Simulation summary

Cu(110) (clean surface), reaction MoCl5 → MoCl4* + Cl* at a full inhibitor layer of (dimethylamino)trimethylsilane (bound by SiMe3(NMe2) → SiC5H14N* + ½ H2; 1.9 per nm²), 1.08 nm² cell; rev-vdW-DF2//r²SCAN+rVV10 (remark: not checked against measurements; an unconfirmed saddle; the inhibitors move aside, over an unknown barrier); transition-state energy (relative to the separated reactants): -2.36 eV; activation barrier (from the adsorbed state): 0.32 eV; shift of the transition-state energy by the inhibitor (inhibited less uninhibited surface, each at its best site): 1.26 eV
W(110) (clean surface), reaction HfCl4 → HfCl3* + Cl* at a full inhibitor layer of octylphosphonic acid (bound by OctPO3H2 → PC8H18O3* + ½ H2; 5.4 per nm²), less one molecule per cell,, 1.48 nm² cell; r²SCAN+rVV10 (remark: not checked against measurements; a structure isn't fully relaxed; the reference layer relaxed to a lower form; the top may be a constrained point on the way into the layer; the true top may be higher); transition-state energy (relative to the separated reactants): 1.46 eV; shift of the transition-state energy by the inhibitor (inhibited less uninhibited surface, each at its best site): 4.48 eV
a-SiO₂ with an OH site density of 4.1 sites/nm², reaction [C6H6O3P]* + Ru(tmm)(CO)3 → [C6H6O3P]Ru(tmm)(CO)2* + CO (Ru(tmm)(CO)3 = tricarbonyl(trimethylenemethane)ruthenium) at a full inhibitor layer of phenylphosphonic acid (bound by PhPO3H2 + OH* → PC6H6O3* + H2O; 3.4 per nm²), less one molecule per cell,, 1.45 nm² cell; HSE06-D3(BJ)//r²SCAN+rVV10 (remark: not checked against measurements; an unconfirmed saddle; one patch of a glass that a learned potential made; the slab has a lower form); transition-state energy (relative to the separated reactants): 0.95 eV; activation barrier (from the adsorbed state): 1.82 eV
a-HfO₂ with an OH site density of 6.7 sites/nm², reaction Hf(NMe2)4 → HfC8H24N4(H)* (in which the surface's O-H bond parts, with what it took from the surface in brackets; Hf(NMe2)4 = tetrakis(dimethylamido)hafnium) at a full inhibitor layer of butyltrihydroxysilane (bound by Si(nBu)(OH)3 + OH* → SiC4H11O3* + H2O; 4.2 per nm²), 1.19 nm² cell; r²SCAN+rVV10 (remark: not checked against measurements; from a constrained structure, not a true saddle; one patch of a glass that a learned potential made; the reference layer relaxed to a lower form; the top may be a constrained point on the way into the layer); transition-state energy (relative to the separated reactants): 0.15 eV
clean TiN(100), reaction NiCp2 → Ni(C5H5)* + C5H5* (NiCp2 = bis(cyclopentadienyl)nickel) at a full inhibitor layer of aniline (bound by aniline → C6H6N* + ½ H2; 4.5 per nm²), 1.78 nm² cell; optB88-vdW//r²SCAN+rVV10 (remark: not checked against measurements; from a constrained structure, not a true saddle); transition-state energy (relative to the separated reactants): 7.23 eV; shift of the transition-state energy by the inhibitor (inhibited less uninhibited surface, each at its best site): 8.95 eV
Ru(0001) (clean surface), reaction HfCp(NMe2)3 → C11H22HfN3* + H* (by C-H scission; HfCp(NMe2)3 = (cyclopentadienyl)tris(dimethylamido)hafnium) at a full inhibitor layer of butyl(dimethylamino)dimethylsilane (bound by SiMe2(nBu)(NMe2) → SiC8H20N* + ½ H2; 1.9 per nm²), 1.57 nm² cell; optB88-vdW//r²SCAN+rVV10 (remark: not checked against measurements; the inhibitors move aside, over an unknown barrier); transition-state energy (relative to the separated reactants): 0.35 eV; activation barrier (from the adsorbed state): 1.38 eV; shift of the transition-state energy by the inhibitor (inhibited less uninhibited surface, each at its best site): 2.52 eV
OH-terminated a-MoO₃ (4.1 OH/nm²) as a model for molybdenum native oxide, reaction O-H* + MoO2Cl2 → O-MoO2Cl* + HCl at a full inhibitor layer of acetic acid (bound by AcOH + OH* → C2H3O2* + H2O; 4.1 per nm²), less one molecule per cell,, 1.46 nm² cell; rev-vdW-DF2//r²SCAN+rVV10 (remark: not checked against measurements; a structure isn't fully relaxed; from a constrained structure, not a true saddle; one patch of a glass that a learned potential made; the reference layer relaxed to a lower form); transition-state energy (relative to the separated reactants): -0.13 eV; activation barrier (from the adsorbed state): 0.37 eV; shift of the transition-state energy by the inhibitor (inhibited less uninhibited surface, each at its best site): -0.29 eV
hexagonal La₂O₃(0001) surface with a hydroxyl density of 10.0 OH/nm², reaction HfCl4 → HfCl3* + Cl* at a full inhibitor layer of butanethiol (bound by BuSH + OH* → C4H9S* + H2O; 5.8 per nm²), 1.20 nm² cell; HSE06-D3(BJ)//r²SCAN+rVV10 (remark: not checked against measurements; an unconfirmed saddle; the inhibitors move aside, over an unknown barrier; the slab has a lower form; the surface has many forms, and lower ones may exist); transition-state energy (relative to the separated reactants): 1.47 eV; activation barrier (from the adsorbed state): 1.89 eV; shift of the transition-state energy by the inhibitor (inhibited less uninhibited surface, each at its best site): 5.03 eV
pristine amorphous Al₂O₃, reaction RuCp2 → Ru(C5H5)* + C5H5* (RuCp2 = bis(cyclopentadienyl)ruthenium), 1.11 nm² cell; rev-vdW-DF2//r²SCAN+rVV10 (remark: r2SCAN+rVV10 missed its lab check on barriers; a lower path may exist; one patch of a glass that a learned potential made); transition-state energy (relative to the separated reactants): 1.47 eV
bare cubic TaN(100), distorted, reaction Ru(acac)3 → Ru(acac)2* + acac* (Ru(acac)3 = tris(acetylacetonato)ruthenium), 1.54 nm² cell; optB88-vdW//r²SCAN+rVV10 (remark: r2SCAN+rVV10 missed its lab check on barriers; a structure isn't fully relaxed; from a constrained structure, not a true saddle; its electronic state is in doubt; the ideal slab's distortion is peculiar to this cell); transition-state energy (relative to the separated reactants): -5.85 eV
Rh(111) (clean surface), reaction Ru(tmm)(CO)3 → C7H5O3Ru* + H* (by C-H scission; Ru(tmm)(CO)3 = tricarbonyl(trimethylenemethane)ruthenium) at a full inhibitor layer of aniline (bound by aniline → C6H6N* + ½ H2; 3.0 per nm²), less one molecule per cell,, 0.99 nm² cell; r²SCAN+rVV10 (remark: not checked against measurements; r2SCAN+rVV10's magnetism here may be an artefact); transition-state energy (relative to the separated reactants): -0.16 eV; activation barrier (from the adsorbed state): 0.67 eV; shift of the transition-state energy by the inhibitor (inhibited less uninhibited surface, each at its best site): 3.36 eV; reaction energy (from the separated reactants to the adsorbed products): -0.83 eV
Mo(110), with half a layer of O in threefold hollows (2×1), reaction [C6H5N]H* + Ru(EtCp)2 → [C6H5N]Ru(EtCp)* + EtCpH (Ru(EtCp)2 = bis(ethylcyclopentadienyl)ruthenium) at a full inhibitor layer of aniline (bound by aniline → C6H6N* + ½ H2; 3.9 per nm²), less one molecule per cell,, 1.82 nm² cell; r²SCAN+rVV10 (remark: not checked against measurements; from a constrained structure, not a true saddle); transition-state energy (relative to the separated reactants): 4.08 eV; activation barrier (from the adsorbed state): 4.89 eV